compound, symmetry, case, functional, remark, result
NiAs-type CuSn, P63/mmc, -, r2SCAN+rVV10, -, ΔEf -0.02 eV/atom
TaFePt2, I4/mmm, -, DFT (r2SCAN), -, V/N 14.9 Å^3/atom
B3 MgTe, -, -, hybrid DFT (HSE06), -, hole Fermi surface complexity factor (HSE06) 2.0; HSE06 hole effective mass along the lightest direction 0.93 m0; largest eigenvalue of the HSE06 hole effective mass tensor 0.93 m0; smallest HSE06 direct gap between the top two valence bands near the band edge 0.00 eV; assured valence-band Fermi surface complexity factor Nv*K* from HSE06 2.0; assured DOS mass md* for holes from HSE06 1.48 m0
Y4Pt3Si, Pm, neutral point defect V_Y, DFT (r2SCAN), -, ΔM_tot per vacancy 0.00 μB
Pd7SnSb2 (010) surface, P21/m, -, DFT (r2SCAN), -, work function φ 4.74 eV
GaSi3C3N, Pm, point defect Br_i, DFT (r2SCAN), with the framework broken, interstitial bromine binding energy -10.47 eV
MnV2O5 (100) surface, Cmcm, -, r2SCAN+U+rVV10, -, surface energy 1.07 J/m²
Y3BiO6 (0001) surface, R-3, -, DFT (r2SCAN), -, ionization potential 4.01 eV
La15Cu16SnO48, P1, -, r2SCAN+U, -, V/N 11.6 Å^3/atom
SrNi4O8, R-3m, -, r2SCAN+U, -, stabilisation energy of spiral magnetic order with respect to the lowest-energy collinear order 0.0 meV per magnetic atom; magnitude of the spin-spiral wave vector q 0 ° per nm; angular deviation δθ from collinearity for the nearest twisted spin pair in the magnetic spiral 0.00 °; proportion of the spin-twist energy penalty cancelled by competing interactions 0.00 %
LiMn2I6, P-31m, -, r2SCAN+rVV10, -, maximum magnetic moment on an individual atom 4.35 μB; saturation magnetisation μ_0M_s 0.36 T; magnitude of the spin polarisation of the Fermi-level density of states 100 %; magnetic energy difference ΔE = E_other − EFM (lowest-energy other order) 5 meV per magnetic atom
B2 YZn (211) surface, -, -, DFT (r2SCAN), -, surface energy 1.27 J/m²